DFT results

crystal; method; remark; ETS − EIS, with the adsorbed reactant as initial state [eV]
CH3CH* → CH2CH* + H* on the Mo/N-terminated β-Mo2N(001) surface; rev-vdW-DF2; this method missed its lab check; 0.43
reaction cyclo[CH(Si)CHCHCHCH]* → (Cp)* + Si* on Si-terminated C49-TiSi2(021) (axes a < c < b); optB88-vdW//rev-vdW-DF2; the same calculation in rev-vdW-DF2 missed its lab check; 0.63